LAK on r²SCAN geometries gives a Ga atom (bonded to 4 O; 3.99 Å from the defect) at interstitial H (charge -1; as a hydroxyl; nearest metals Zn at 2.4 Å, Ga at 2.5 Å, In at 2.5 Å, In at 2.8 Å and Ga at 3.2 Å) in InGaZnO$_4$ in a low-density amorphous state at 5.53 g/cm³ (remark: such values missed their lab check; a learned potential made the glass; metals trap two of the electrons, and in HSE06 such forms are almost never as stable as charge +1; includes a lasting rearrangement of the glass) a ⁷¹Ga C_Q of -22.9 MHz.